| Compound | Space group | System | Theory | Work function [eV] |
|---|---|---|---|---|
| GaZnNi4Hf2 | P-3m1 | (10-10)-oriented surface, 10.5 Å film | DFT (PBEsol) | 3.92 |
| Mg8Ag2In | Imm2 | (010) surface, 21.3 Å film | v2-sregTM | 3.80 |
| Ti2Pd2Sn | R-3m | (0001) surface, 14.2 Å film | hybrid DFT (HSE06) | 3.59 |
| MgCo3Al2 | P4/mmm | (110) surface, 8.1 Å film | DFT (PBEsol) | 4.53 |